{"compound": "CaTiO3 (perovskite, 8 f.u.) with 1 La-for-Ca and 1 Na-for-Ca substitutions", "system": "lowest arrangement found, stress-free, space group Pm, pseudocubic axes a ≤ b ≤ c", "method": "PBEsol on r²SCAN+rVV10 geometries", "remark": "not checked against measurements", "mean Born effective charge Z*_aa of La [e]": 4.01, "mean Born charge of lanthanum in the b direction [e]": 3.80, "mean lanthanum Born dynamical charge along c [e]": 4.32, "mean Born effective charge Z*_aa of Ti [e]": 6.95, "mean Born charge of titanium in the b direction [e]": 6.73, "mean titanium Born dynamical charge along c [e]": 6.67}